Simulation summary

Crystal & Case & Theory & Remark & Reaction energy between isolated reactants and isolated products [eV] \\
\hline
amorphous HfO$_{2}$ surface with an OH density of 6.7 nm⁻² & reaction O-H* + HfCpCl3 → O-Hf(C5H5)Cl2* + HCl (HfCpCl3 = trichloro(cyclopentadienyl)hafnium) at a full inhibitor layer of aniline (bound by aniline + OH* → C6H6N* + H2O; 4.2 per nm²), less one molecule per cell,, in-plane cell area 1.19 nm² & r²SCAN+rVV10 & not checked against measurements; one patch of a glass that a learned potential made; other bonds change too & 0.44 \\